1. hexagonal TiN (titanium(III) nitride) in P6₃/mmc: PBEsol density of states within about 0.2 eV of the Fermi level 0.352 states/eV per atom
2. MnAu2 in I4/mmm: optB86b-vdW density of states within about 0.2 eV of the Fermi level 0.332 states/eV per atom, mean Fermi velocity 7.752 10⁵ m/s, spin polarisation near the Fermi level -5.85 %, largest spin moment on one atom 3.788 μB [experiment: ordered moment 3.04 μB (tetragonal, for Mn, 290 K)]
3. cubic NiAs (nickel monoarsenide) in Fm-3m: PBE density of states within about 0.2 eV of the Fermi level 0.644 states/eV per atom, energy relative to the P63/mmc structure 252.9 meV/atom
4. MnFe3 in P4/mmm, -1% biaxial strain in the (110) plane: rSCAN density of states within about 0.2 eV of the Fermi level 1.131 states/eV per atom, mean Fermi velocity 3.006 10⁵ m/s, spin polarisation near the Fermi level -24.14 %, largest spin moment on one atom 2.920 μB
5. CeAsS in P4/nmm: r²SCAN (remark: doubtful: the cells may be in different spin or electronic states, so their differences needn't come from the stated change) density of states within about 0.2 eV of the Fermi level 1.653 states/eV per atom, spin polarisation near the Fermi level 85.92 %, largest spin moment on one atom 0.711 μB
6. trigonal TiPtSSe₃ in P3m1: optB88-vdW (remark: doubtful) density of states within about 0.2 eV of the Fermi level 0.253 states/eV per atom
7. Ti4CN3 in Cmmm, -1% biaxial strain in the (001) plane: r²SCAN density of states within about 0.2 eV of the Fermi level 0.354 states/eV per atom, energy relative to the unstrained cell 4.043 meV/atom, mean in-plane stress, positive in tension -6.439 GPa
8. trigonal HfTa₂C₂Si in P-3m1: vdW-DF-cx density of states within about 0.2 eV of the Fermi level 0.590 states/eV per atom
9. trigonal VSnSSe₃ in P3m1: r2SCAN+rVV10 density of states within about 0.2 eV of the Fermi level 0.359 states/eV per atom, spin polarisation near the Fermi level 75.93 %, largest spin moment on one atom 1.440 μB
10. orthorhombic Ta₂F in Fmmm: LDA density of states within about 0.2 eV of the Fermi level 0.601 states/eV per atom, mean Fermi velocity 5.060 10⁵ m/s
11. tetragonal PtNi₂CuAl₂ in P4mm: PBE density of states within about 0.2 eV of the Fermi level 0.451 states/eV per atom, Drude plasma energy (mean over directions) 5.221 eV, Drude plasma energy (in the basal plane) 5.503 eV, Drude plasma energy (along c) 4.607 eV, resistivity times mean free path, ρλ (mean over directions) 10.05 10⁻¹⁶ Ω m², resistivity times mean free path, ρλ (in the basal plane) 9.015 10⁻¹⁶ Ω m²
12. Ti3Co3Ge2Si in P-6, -1% biaxial strain in the (0001) plane: SCAN density of states within about 0.2 eV of the Fermi level 0.629 states/eV per atom